First-principles data

ωB97M-V/SMD//B3LYP-D4 gives the intermediate in the aqueous cleavage of the Ge-Ge bond of GeH-Ge at a corner of a ten-atom cage cut from germanium and capped with H, as on a (111) face (a cluster model of germanium) by HF2⁻ (3 further explicit waters, etchant at 1 mol/L, direct path with no adduct; at this point: with the bond broken and a new group on the center) a Wiberg bond order (WBO) of the germanium–germanium bond to the leaving group of 0.06, a charge of the central Ge in Knizia's intrinsic atomic orbital scheme of 0.57 e, a leaving Ge atom charge (IAO) of -0.30 e and a Ge–F Wiberg index for the newly created bond of 0.51.

DD-PBE0 on HSE06 geometries gives a Tc substitutional on Hf in monoclinic hafnium oxide (charge +2, spin 1/2, about C1 symmetry, nucleus: O with 1 Tc at 1.86 Å and 2 Hf at 2.23 to 2.27 Å, 1.86 Å from the atom with the most spin) a ¹⁷O isotropic hyperfine coupling constant of -3.57 MHz, a ¹⁷O dipolar hyperfine coupling T (A∥ = a_iso + 2T) of -13.5 MHz, a quadrupolar coupling constant χ of oxygen-17 of -5.03 MHz and a Voronoi spin population of the atom of 0.061 electrons.

rev-vdW-DF2 predicts that CH2OH on the (110) surface of molybdenum precovered with 8.0 oxygen atoms per nm² (1.12 nm² cell) (remark: this method missed its lab check on clean surfaces) has an energy of formation from CH4(g), H2O(g) and H2(g) of 0.74 eV and an adsorption energy penalty vs. the clean surface (positive = weaker binding) of 0.27 eV.

PBEsol + Landauer transport predicts that the Σ5 (310)[001] symmetric tilt grain boundary in fluorite CoSi2 with Mn at the Co site (1.12 solute atoms per nm²) (remark: the same calculation in r2SCAN missed its lab check on pure metals' clean boundaries; a lower structure may exist; what a magnetic solute adds depends strongly on the functional; may not be converged) has a solute contribution to the specific grain boundary resistance of 0.14 fΩ m², a RA of 2.37 fΩ m², an average electron reflection coefficient of 65.7 % and a Landauer G/A of 0.2771 ×10¹⁵ S/m².

PBEsol ΔSCF on r²SCAN+rVV10 geometries predicts that an N atom (bonded to 2 C and Hf, and to In of the surface; one of 2 alike) of intact adsorbed Hf(NEtMe)4 on pristine bixbyite-type In2O3(111) (coverage 0.56 per nm²) (remark: its lab check passed, but had no case like this) has a N 1s binding energy (referenced to the vacuum level of the adsorbate-free surface, calibrated to one measured line) of 403.65 eV.

HSE06 ΔSCF on r²SCAN geometries gives an In atom (neighbours O at 2.17, 2.17, 2.20, 2.21, 2.22 and 2.30 Å; nearest metal Ga at 3.09 Å) in a-InGaO (In:Ga = 1:1) (defect-free, quenched sample 8) (remark: not checked against measurements; a learned potential made the glass) a ΔE_B(In 3d) with respect to the pristine-film In average of -0.16 eV.

DFT-r2SCAN predicts that V_O near the a-La2O3/a-SiO2 interface (1.2 Å into the amorphous SiO2 from interface 1, total charge 0, reaction: Si-Si + a free H atom → Si• + H-Si, or a bridge of H) (remark: one path at one site in one model; may include a change elsewhere in the stack; the start is hardly a minimum; not checked against measurements) has an E_init relative to the isolated neutral site and a free H atom of -0.13 eV.

HSE06 ΔSCF on r²SCAN+rVV10 geometries predicts that a surface S atom (bonded to Ge, and to Hf of the adsorbate; accepting an H bond from S; 0.1 Å below the adsorbate-free surface's top heavy atom) beside the adsorbed product of the step S-H* + HfCl4 → S-HfCl3* + HCl on (2×1)-reconstructed Ge(100) surface with one Ge–SH and one Ge–H per dimer, all Ge–SH on the same side of the row (coverage 0.78 per nm²) (remark: its lab check passed, but had no case like this; the product may have lower forms) has a S 2p3/2 binding energy (referenced to the vacuum level of the adsorbate-free surface, calibrated to one measured line) of 166.27 eV.

binary-encounter-Bethe (BEB) theory on G0W0 levels//ωB97X-D3(BJ) predicts that gaseous SiMe2(vinyl) (name: dimethyl(vinyl)silicon) (remark: this method missed its lab check) has a peak electron-impact TICS of 15.7 Å².

r²SCAN molecular dynamics predicts that one impact of a neutral 25 eV Ar atom on bare Si(111), with adatoms and rest atoms (2×2) (incident along the normal, on a line that passes 1.28 Å from Si 1.3 Å below the top and 1.35 Å from Si 1.8 Å below the top, slab at 0 K, depths below the host's highest atom, negative above it) (remark: one trajectory, not a mean) has a kinetic energy (KE) of the substrate atoms at a simulation time of 1.2 fs of 0.00 eV, a kinetic energy (KE) of the substrate atoms at a simulation time of 7.1 fs of 0.00 eV, a kinetic energy (KE) of the substrate atoms at a simulation time of 13 fs of 0.01 eV, a kinetic energy (KE) of the substrate atoms at a simulation time of 19.2 fs of 0.08 eV, a kinetic energy (KE) of the substrate atoms at a simulation time of 25.9 fs of 1.16 eV and a kinetic energy (KE) of the substrate atoms at a simulation time of 27.4 fs of 1.85 eV.

r²SCAN with HSE06 band edges gives a Pd_{i} center in ordered inverse spinel O4SnZn2 [P4122] (with the pure elements as reservoirs) (remark: a lower state may be missing; not checked against measurements) a defect formation energy E^f for a mid-gap Fermi level of 2.63 eV and a q minimizing the formation energy E_f(q) at E_F = E_g/2 above the VBM of 2 e.

optB88-vdW//rev-vdW-DF2 gives CHCHCH on Si-terminated Mo5Si3(110) (remark: the same calculation in rev-vdW-DF2 missed its lab check) an energy of formation from CH4(g) and H2(g) of 2.90 eV.

ωB97X-D3(BJ) predicts that gaseous PtMe2(PMe3) (name: dimethyl(trimethylphosphine)platinum) has a Hirshfeld charge on Pt of 0.15 e, a min. Hirshfeld charge per Me ligand of -0.26 e, a most positive net charge on a single CH3 ligand from Hirshfeld population analysis of -0.09 e and a Hirshfeld partial charge on PMe3 of 0.20 e.

RPBE on rescaled r²SCAN geometries predicts that vacancy-trapped phosphorus in Pd [Fm-3m] (P next to 8 Pd, including the vacancy's formation, P taken from P2 gas) (remark: not checked against measurements; run without spin, though r2SCAN would give the crystal moments) has a solution energy without ZPE correction of -1.55 eV and a zero-point-corrected dissolution energy (zero-point term from r²SCAN) of -1.54 eV.

DD-PBE0 on HSE06 geometries predicts that the F_{i}–S_{C} pair in 4H-CSi (4H polytype, charge 0, spin 1/2, on the hexagonal site of C, about Cs symmetry, nucleus: Si with 3 C at 1.84 to 1.85 Å and 1 S at 2.16 Å, with the most spin) (remark: probably depends on the cell's size; a mean over unlike nuclei or directions; the isotropic part lacks core polarization) has a ²⁹Si isotropic hyperfine coupling constant of -36.7 MHz and an axial spin-dipolar term b of the ²⁹Si A-tensor (A∥ = a_iso + 2b) of -19.6 MHz.

harmonic transition-state theory on r²SCAN+rVV10//rev-vdW-DF2 gives the reaction SiHBr2* → SiHBr* + Br* on Si-terminated HfSi(210) (axes b < c < a) (remark: the same calculation in rev-vdW-DF2 missed its lab check on barriers) a log10(k_1/s⁻¹), forward step, T = 200 °C of 11.7, a log10(k_1/s⁻¹), forward step, T = 300 °C of 11.9, a log10(k_1/s⁻¹), forward step, T = 400 °C of 12.0 and a log10 of the site-normalized backward rate constant in s⁻¹ at unit coverages, 300 °C of 9.2.

HSE06 on r²SCAN geometries gives an In atom (bonded to 5 O at 2.06 to 2.21 Å) (the lower in coupling of 2 such) in a-InZnO (In:Zn = 5:1) (defect-free, quenched sample 5) (remark: such values missed their lab check, which had only other elements; a learned potential made the glass) a C_Q (e²qQ/h) of ¹¹⁵In of 221 MHz.

r²SCAN on HSE06 geometries gives a Nb_{Ga} center in beta-Ga2O3 (charge +1, spin 1/2, on the Ga site with 6 O at a mean 2.00 Å, about Cs symmetry, nucleus: Ga with 4 O at 1.82 to 1.90 Å, 3.38 Å from the atom with the most spin) a ⁶⁹Ga nuclear quadrupole coupling eQV_zz/h of 20.7 MHz and a Voronoi spin population of the atom of 0.001 electrons.

optB86b-vdW predicts that a bilayer of GaSe-type GaInSe2 (Se-In-Ga-Se from the bottom) on ZrSe2 in AbC CaaC stacking (sites lettered from the bottom, anions in capitals, strained to a common lattice) (remark: not checked against measurements) has a ΔV (top vacuum − bottom vacuum) of 351.5 mV.

RPBE//rev-vdW-DF2 gives the reaction Cu(hfac)2* → Cu(hfac)* + hfac* on Al/Cu-terminated θ-CuAl2(101) (hfac: hexafluoroacetylacetonate) (remark: the program warned about an electronic state; it probably has a faster way to split; no saddle was found on the path; further bonds break past the saddle) an E_max of the proposed path vs. gas-phase reactant of -1.40 eV.

harmonic transition-state theory on optB88-vdW//rev-vdW-DF2 gives the reaction Rh(CH2CHCH2)3* → Rh(CH2CHCH2)2* + CH2CHCH2* on Rh(211) precovered with 7.9 NH per nm² (1.78 nm² cell) (remark: the same calculation in rev-vdW-DF2 missed its lab check on clean surfaces' barriers; an adsorbed state may be short-lived; may be too fast, as any rise to the separated fragments isn't counted) a log10(k_1/s⁻¹), forward step, T = 200 °C of 11.2, a log10(k_1/s⁻¹), forward step, T = 300 °C of 11.6 and a log10(k_1/s⁻¹), forward step, T = 400 °C of 11.8.

DFT-HSE06 gives the Ti_{Zr}–N_{O} pair in monoclinic O2Zr [P21/c] (charge +2, spin 1/2, on the O site with 3 Zr at a mean 2.09 Å, about C1 symmetry) a sum of N atomic spin populations of 0.79 electrons, a sum of O atomic spin populations of 0.23 electrons, a sum of Ti atomic spin populations of -0.04 electrons and a sum of Zr atomic spin populations of 0.02 electrons.

RPBE//rev-vdW-DF2 predicts that the reaction Al(CH3CH(CH2)CH3)2(dmap)* → Al(CH3CH(CH2)CH3)2* + dmap* on Al-terminated NiAl(100) (dmap: 1-dimethylamino-2-propoxide) has a transition-state energy relative to the adsorbed reactant of 0.29 eV and an E_TS relative to the gas-phase reactant of -0.05 eV.

DFT-r2SCAN gives a Zn atom (bonded to 5 O at 1.96 to 2.32 Å) in amorphous In-Zn oxide (In:Zn = 2:1) (defect-free, quenched sample 5) (remark: such values missed their lab check; a learned potential made the glass) a C_Q(⁶⁷Zn) of 24.1 MHz and an asymmetry η_Q of the quadrupole coupling tensor of 0.13.